Computed values

| Compound | Space group | Case | Theory | Remark | net magnetic moment μ [Bohr magnetons per atom] |
|---|---|---|---|---|---|
| Ba1 Co1 O2 | P3₁21 | (101̄0) surface plane, 11.5 Å thick film | GAM | - | 0.75 |
| Co2 Fe2 Pd1 | - | slab model of the (101) surface, ca. 11 Å thick, in the ordered crystal's own setting | LDA | - | 1.81 |
| Mn1 N1 Si1 Y1 | - | slab model of the (100) surface, ca. 7 Å thick, in the ordered crystal's own setting | r²SCAN | - | 0.49 |
| Co2 Ni1 Pd2 | R3m | (112̄0) surface plane, 7.8 Å thick film | r²SCAN | - | 1.03 |
| Pt3 U1 | P6₃/mmc | (0001) surface plane, 9.9 Å thick film | r²SCAN | - | 0.47 |
| Hf5 Mn1 Rh4 | P4/mmm | (110) surface plane, 9.0 Å thick film | r2SCAN+rVV10 | - | 0.27 |
| Al3 Co3 Ta2 | P4̄m2 | - | SOGGA | - | 0.19 |
| Cs2MnBr6 | Fm-3m | (111) surface, 12.2 Å film | BLYP | - | 0.33 |
| CaFeNiSi2 | I-4m2 | (100) surface, 5.8 Å film | HSE | - | 0.50 |
| Co1 Fe5 | P3̄m1 | - | r²SCAN | - | 2.49 |
| Ba1 Fe1 O6 Te1 | P312 | (112̄0) surface plane, 5.1 Å thick film | HSE | - | 0.44 |
| V2Se3 | P-1 | (110) surface, 8.0 Å film | r²SCAN | not the ground state; doubtful | 0.70 |